We ran r2SCAN with HSE06 band edges on Cu at an interstitial site in B (space group Pnnm, orthorhombic) (at the allowed chemical potentials that minimize its formation energy) and found that its defect formation energy at mid-gap is 2.97 eV.
When a N-on-S substitution in SrMg2S3 (space group P-3m1, trigonal) (Wyckoff position 2d (1/3, 2/3, 0.8), most favorable growth conditions for the defect) is calculated with r2SCAN with HSE06 band edges, the defect formation energy at mid-gap is 1.77 eV.
When a C-on-O substitution in PdTiO4 (space group I4_1md, tetragonal) (8b site (0, 0.31, 0.99), in equilibrium with the compound's decomposition products) is calculated with r2SCAN with HSE06 band edges (remark: further charges may be stable), the formation energy (charge 0, Fermi level at VBM) is 8.30 eV.
We ran DFT-r2SCAN on the (10-11) face of Ca9Sn3N2 (space group P-3m1, trigonal) (outermost layer Ca, subsurface CaSn3) and found that its work function φ is 3.27 eV.
We ran DFT-r2SCAN on the (0 0 1) face of EuRu2Si2 (space group I4/mmm, tetragonal) (outermost layer a half layer of Eu, subsurface Si) and found that its direction-averaged surface stress (tensile positive) is 0.0 N/m.
We ran r2SCAN with HSE06 band edges on a Se-on-Ga antisite in Ga5P3Se3 (space group Pmm2, orthorhombic) (Wyckoff position 2h (0.5, 0.16, 0.5), at the chemical potential limit most favourable to the defect) (remark: further charges may be stable) and found that its formation energy (charge +1, Fermi level at VBM) is 2.82 eV, its formation energy (charge 0, Fermi level at VBM) is 2.96 eV, its formation energy (charge -1, Fermi level at VBM) is 3.30 eV, its formation energy (charge -2, Fermi level at VBM) is 4.89 eV and its formation energy (charge -3, Fermi level at VBM) is 6.39 eV.
When the (10-11) surface of Cu2Cr3GeS8 (space group R-3m) (ending in Cu over 4 S) is calculated with DFT-r2SCAN, the work function φ is 6.32 eV.
When the (10-11) face of Zr5AlPb3 (space group P6_3/mcm, hexagonal) (outermost layer a half layer of Zr2Al, subsurface Pb) is calculated with DFT-r2SCAN, the work function φ is 3.79 eV.
When a neutral Cd vacancy in CdGaSbS (space group R3m) (Cd-rich) is calculated with r2SCAN+rVV10, the unrelaxed formation energy E_f is 2.43 eV and the net magnetic moment change Δμ is 0.0 μB.
We ran r2SCAN+rVV10 on Pb15TiO17 (space group Pmm2, orthorhombic) and found that its area-normalized exfoliation energy is 29.5 meV/Å^2, its E_exfol/atom is 112 meV per atom and its E_exf (unrelaxed layer) is 36.7 meV/Å^2.
When a Ge monovacancy in InGeS3 (space group P-31m, trigonal) is calculated with r2SCAN+rVV10 with HSE06 band edges (remark: further charges may be stable), the zero-phonon line energy E_ZPL for capture of an electron by the defect with charge +1 is 1.13 eV, the Franck-Condon shift dFC for capture of an electron by a center of charge +1 is 0.70 eV, the mean energy of the phonons coupled to electron capture by a center of charge +1 is 27 meV and the classical ΔEb for nonradiative electron capture at charge +1 is 0.07 eV.
When a Be-on-B substitution in SrB2O4 (space group Pbcn, orthorhombic) (at the allowed chemical potentials that minimize its formation energy) is calculated with r2SCAN with HSE06 band edges, the defect formation energy at mid-gap is 0.95 eV.
When an O monovacancy next to a Hf-on-Si substitution in quartz (SiO2) (space group P3_221, trigonal) is calculated with DFT-r2SCAN (remark: Hf_Si–v_O(+2) may not be converged), the transition level (0/2+) above Ev is 2.40 eV.
When the (0 1 0) face of SrCo(AsO4)(OH) (space group P2_12_12_1, orthorhombic) (outermost layer O, subsurface H and 2 O) is calculated with r2SCAN+U, the direction-averaged surface stress (tensile positive) is 0.2 N/m.
When a Br monovacancy in ordered Cs0.4Rb0.6Br (space group C2/m, monoclinic) (Wyckoff position 2d (0, 0.5, 0.5)) is calculated with r2SCAN+rVV10 with HSE06 band edges, the donor level (0/+) above Ev is 4.62 eV and the donor level (0/+) below Ec is 0.58 eV.
We ran DFT-r2SCAN on the (001) surface of SrPtGe3 (space group I4mm) (ending in Pt over 2 Ge) and found that its work function φ is 4.90 eV.
When silicon dissolved at low concentration in NbPd2 (space group Immm, orthorhombic) is calculated with DFT-r2SCAN (remark: it replaces Pd; with a chemical potential of -0.63 eV for the replaced atom), the solution enthalpy referenced to the pure solute element is -0.63 eV.
We ran r2SCAN+rVV10 on Mn3CrTe8 (space group R-3m, rhombohedral) and found that its net moment μ_net of the free-standing layer is 11.59 μB per formula unit, its layer thickness d (between outermost atomic centres) is 3.16 angstrom, its lattice strain on going from bulk to free-standing monolayer is -1.4 %, its bulk interlayer spacing is 6.35 angstrom and its minimum interatomic separation between neighbouring layers is 3.95 angstrom.
We ran DFT-r2SCAN on the (10-11) face of Ca3SeS2 (space group P-3m1, trigonal) (outermost layer a half layer of Ca, subsurface S, Ca and Se) and found that its specific surface energy is 0.78 J/m2.
We ran r2SCAN+rVV10 on the (10-14) face of ordered BaSe0.5S0.5 (space group R-3m, rhombohedral) (outermost layer Ba2SeS, subsurface Ba2SeS) and found that its specific surface energy is 0.45 J/m2.
We ran r2SCAN+rVV10 on the (1 1 1) face of CsCdAuS2 (space group Cmme, orthorhombic) (outermost layer a half layer of Cs, subsurface a half layer of Au, a half layer of Cs and Cd) and found that its direction-averaged surface stress (tensile positive) is 0.2 N/m.
When the (10-12) surface of CdZnSe2 (space group P3m1) (ending in half a plane of Zn over Se, from the bulk band edges) is calculated with DFT-HSE06, the IP is 6.40 eV.
We ran DFT-r2SCAN on the (010) surface of CuBeGaSe3 (space group Cm) (ending in CuBeGaSe3 over CuBeGaSe3) and found that its vertical relaxation of surface copper (negative towards the centre of the slab) is -0.52 angstrom, its vertical relaxation of surface beryllium (negative towards the centre of the slab) is -0.54 angstrom and its vertical relaxation of surface gallium (negative towards the centre of the slab) is -0.49 angstrom.
We ran r2SCAN with HSE06 band edges on interstitial S in Zn2OS (space group I-42d, tetragonal) and found that its free-to-bound emission linewidth at 300 K (electron capture in charge state +1) is 0.40 eV.
When the (10-12) surface of Sr2CuAgAs2 (space group P-6m2) (ending in AgAs over 2 Sr, from the bulk band edges) is calculated with DFT-r2SCAN, the IP is 2.94 eV.
We ran DFT-r2SCAN on the (1 1 0) face of ErRh3Si2 (space group Imma, orthorhombic) (outermost layer a half layer of Rh, subsurface Si) and found that its vertical relaxation of surface rhodium (negative towards the centre of the slab) is -0.27 angstrom.
We ran r2SCAN+rVV10 on a neutral Ge monovacancy in Bi2Ge3Te6 (space group R3m, rhombohedral) (3a site (0, 0, 0.73), Ge-rich conditions) and found that its unrelaxed formation energy E_f is 0.08 eV.
When NiRh2F11 (space group Iba2) is calculated with r2SCAN+U+rVV10, the area-normalized exfoliation energy is 12.4 meV/Å^2, the E_exfol/atom is 31 meV per atom, the ionization potential of the 2D sheet is 8.86 eV, the χ (monolayer) is 8.72 eV and the net moment μ_net of the free-standing layer is 5 μB per formula unit.
When the (1 1 0) face of NiTi2O5 (space group Cmcm, orthorhombic) (outermost layer 2 O, subsurface O) is calculated with r2SCAN+U, the vertical relaxation of surface oxygen (negative towards the centre of the slab) is -0.08 angstrom.
We ran DFT-HSE06 on an O monovacancy next to an O monovacancy in InGaZnO4 (space group P2/m, monoclinic) (alloy in an ordered configuration) and found that its pair binding energy for Fermi energy at the conduction band edge (positive means attraction) is 0.15 eV and its pair binding energy for neutral pair from neutral constituents (positive means attraction) is 0.15 eV.
When C7H9N2NaO6 (space group P-1) is calculated with r2SCAN+rVV10, the E_exf (unrelaxed layer) is 30.4 meV/Å^2, the bulk interlayer spacing is 6.09 angstrom and the minimum interatomic separation between neighbouring layers is 1.75 angstrom.
When the (0001) face of α-Cr2O3 (outermost layer Cr, subsurface 3 O) is calculated with r2SCAN+U, the site-projected magnetic moment of the outermost Cr atoms is 2.17 μB.